First-principles data

Pb3HfTiMnO9 (P3m1, No. 156) | r²SCAN | electron effective mass 0.88 m_e
C4H5N3Se (P-1, No. 2), lattice parameters set to C4H5N3S values | LDA | electron effective mass 2.00 m_e
Li2MoS4 (Fd-3m, No. 227) | HSE06 | electron effective mass 0.74 m_e
Rb2MgCdF6 (Fm-3m), +2% biaxial strain in the (001) plane, other dimensions held | HLE16 | electron effective mass 0.84 m_e
InAl6P7 (R3m, No. 160) | GGA-PBEsol | electron effective mass 0.33 m_e
Na2TlPSe4 (I-42m, No. 121) | HSE06 | electron effective mass 1.81 m_e
LuBiO4 (I41/a) | r²SCAN | electron effective mass 0.30 m_e
HgCl2 (Cmc21) | r²SCAN+D3(BJ) (remark: doubtful) | electron effective mass 0.53 m_e